When the (10-14) SrCoSe2O8 surface (R-3) (terminated by O over O and O) is calculated with r²SCAN+U, the surface formation energy is 0.3 J/m2.

We ran r2SCAN meta-GGA on the (110) Sc5SiSe4 surface (I4/m) (terminated by Se over Sc and Se) and found that its surface formation energy is 0.7 J/m2.

We ran r2SCAN meta-GGA on the (10-10) SnCoTh surface (P-62m) (terminated by half a layer of SnCoTh over Sn) and found that its surface formation energy is 1.3 J/m2.

When the (100) surface of BaMnBiF (P4/nmm) (ending in BaMnBiF over BaMnBiF) is calculated with r²SCAN+rVV10, the surface formation energy is 0.8 J/m2.

We ran r2SCAN meta-GGA on the (201) surface of CuMgO2 (Cmme) (ending in O over Cu2Mg2O2) and found that its surface formation energy is 0.9 J/m2.

When the (001) Sr3Si4P6 surface (P21/m) (terminated by 2 P over Sr) is calculated with r2SCAN meta-GGA, the surface formation energy is 0.8 J/m2.

When the (110) CrB-type calcium monosilicide surface (terminated by Ca over Si) is calculated with r2SCAN meta-GGA, the surface formation energy is 1.1 J/m2.

When the (001) Sr3Ge2B6O16 surface (P-1) (terminated by half a layer of O over GeO, half a layer of O and BO) is calculated with r2SCAN meta-GGA, the surface formation energy is 1.5 J/m2.